Calculated properties

With r²SCAN+rVV10, we obtain for the ligand transfer F* + Ga(CH3)3 → CH3* + GaF(CH3)2, which hands CH3 to a top In atom (originally bonded to 6 F) on InF3 (01-12) surface (1.17 nm² cell) (remark: the saddle may be that of another motion) a carbon-indium distance in the transition-state geometry, for the bond that forms of 2.16 Å, a gallium-fluorine distance in the transition-state geometry, for the bond that forms of 1.93 Å, an interatomic Ga-C distance in the activated complex (bond cleaved by the reaction) of 2.97 Å and a lower bound on the imaginary frequency of the first-order saddle point of 56 cm^-1.